Computed values

optB88-vdW on rev-vdW-DF2 geometries predicts that an ordered monolayer of the thiol C12H23F3S (R-SH → RS* + H*, R = 12,12,12-trifluorododecyl, H* on a surface anion) on clean anatase TiO₂(101) surface (remark: this kind of calculation missed its lab check; at one density or more, protons moved, so the layer isn't quite the equation's product) has an energetically most favorable coverage on a per-molecule basis (out of 2.58, 3.45 and 3.88) of 2.58 molecules/nm².

optB88-vdW on rev-vdW-DF2 geometries gives an ordered monolayer of the sulfonic acid C18H38O3S (R-SO3H → RSO3* + H*, R = octadecyl, H* on a surface anion) on bare (001) surface of the monoclinic polymorph of HfO₂ (remark: this kind of calculation missed its lab check; at one density or more, includes a rearrangement of the surface) a surface coverage giving the lowest energy per molecule, out of 2.53 and 3.79 of 3.79 molecules/nm².

rev-vdW-DF2 predicts that an ordered monolayer of the amine C4H11N (R-NH2 → RNH2*, R = butyl) on pristine Cu(100) (remark: this kind of calculation missed its lab check; at one density or more, not every molecule is bonded to the surface) has an energetically most favorable coverage on a per-molecule basis (out of 3.94, 4.51 and 5.26) of 3.94 molecules/nm².

optB88-vdW on rev-vdW-DF2 geometries gives an ordered monolayer of the carboxylic acid C3H6O2 (R-COOH → RCOO* + H*, R = ethyl, H* on a surface anion) on bare (1̄11) surface of the monoclinic polymorph of ZrO₂ (remark: this kind of calculation missed its lab check) a surface coverage giving the lowest energy per molecule, out of 2.25 and 4.51 of 2.25 molecules/nm².

r2SCAN+rVV10 on rev-vdW-DF2 geometries predicts that an ordered monolayer of the silanetriol C12H12O3Si (O-H* + R-Si(OH)3 → O-Si(OH)2R* + H2O, R = biphenyl-4-yl) on hydroxylated α-Al₂O₃(0001) (15.3 bridging OH/nm²) (remark: this kind of calculation missed its lab check; the silanes aren't cross-linked) has a surface coverage giving the lowest energy per molecule, out of 3.41 and 5.11 of 3.41 molecules/nm².

rev-vdW-DF2 gives an ordered monolayer of the thiol C12H26S (R-SH → RS* + H*, R = dodecyl, H* on a surface anion) on bare Cu2O(111) (remark: this kind of calculation missed its lab check; a non-stoichiometric surface may be more stable; at one density or more, the molecules pull a cation off the surface, and may etch it; at one density or more, includes a rearrangement of the surface) a surface coverage giving the lowest energy per molecule, out of 3.23 and 4.84 of 3.23 molecules/nm².

r2SCAN+rVV10 on rev-vdW-DF2 geometries predicts that an ordered monolayer of the carboxylic acid C13H23F3O2 (R-COOH → RCOO* + ½ H2, R = 12,12,12-trifluorododecyl) on pristine Ru(0001) (remark: this kind of calculation missed its lab check) has an energetically most favorable coverage on a per-molecule basis (out of 3.17, 3.97 and 4.54) of 4.54 molecules/nm².

optB88-vdW on rev-vdW-DF2 geometries gives an ordered monolayer of the silanetriol C6H7F9O3Si (O-H* + R-Si(OH)3 → O-Si(OH)2R* + H2O, R = 1H,1H,2H,2H-perfluorohexyl) on α-quartz SiO₂(0001) surface with a geminal silanol density of 9.7 nm⁻² (remark: this kind of calculation missed its lab check; the silanes aren't cross-linked) a surface coverage giving the lowest energy per molecule, out of 2.44 and 3.25 of 2.44 molecules/nm².

BEEF-vdW on rev-vdW-DF2 geometries gives an ordered monolayer of the thiol C6H6S (R-SH → RS* + ½ H2, R = phenyl) on pristine Pt(111) (remark: this kind of calculation missed its lab check) an energetically most favorable coverage on a per-molecule basis (out of 3.75, 4.28 and 5) of 3.75 molecules/nm².

rev-vdW-DF2 predicts that an ordered monolayer of the carboxylic acid C7H6O2 (R-COOH → RCOO* + ½ H2, R = phenyl) on pristine W(110) (remark: this kind of calculation missed its lab check; at one density or more, a carboxylate has bent over, and binds through its carbon too) has an energetically most favorable coverage on a per-molecule basis (out of 3.54, 4.04 and 4.72) of 3.54 molecules/nm².

r2SCAN+rVV10 on rev-vdW-DF2 geometries predicts that an ordered monolayer of the thiol C12H26S (R-SH → RS* + H*, R = dodecyl, H* on a surface anion) on bare (001) surface of the monoclinic polymorph of WO₃ (remark: this kind of calculation missed its lab check; at one density or more, protons moved, so the layer isn't quite the equation's product) has a surface coverage giving the lowest energy per molecule, out of 1.84 and 3.69 of 3.69 molecules/nm².

optB88-vdW on rev-vdW-DF2 geometries gives an ordered monolayer of the thiol C6H5F9S (R-SH → RS* + ½ H2, R = 1H,1H,2H,2H-perfluorohexyl) on pristine Mo(110) (remark: this kind of calculation missed its lab check) an energetically most favorable coverage on a per-molecule basis (out of 2.38, 2.86 and 3.58) of 2.86 molecules/nm².